{"formula": "ScF3(100) at its fivefold site", "case": "reaction Sc(N2H4)2* + 3 F* → Sc vacancy + ScF3(N2H4)2(g) at a top Sc atom (originally bonded to 5 F), 1.62 nm² cell", "xc": "rev-vdW-DF2//r2SCAN+rVV10", "remark": "not checked against measurements; a state may be metastable; includes a rearrangement of the surface; the vacancy's form may be peculiar to r2SCAN+rVV10", "desorption energy of the volatile etch product [eV]": 5.31}